Within PBEsol, BaCaMo4O8 (Amm2, orthorhombic) (under uniaxial strain of +1.2% in the [001] direction) is found to have a volume per atom of 11.7 Å^3/atom.